gaseous VH3, name: vanadium trihydride; binary-encounter-Bethe (BEB) theory on Hartree-Fock orbitals with an ωB97M-V threshold (remark: not checked against measurements; its ionization threshold is unsure); total ionization cross section at an incident electron energy of 10 eV 0.0223 Å²; total ionization cross section at an incident electron energy of 12 eV 0.231 Å²; total ionization cross section at an incident electron energy of 15 eV 1.24 Å²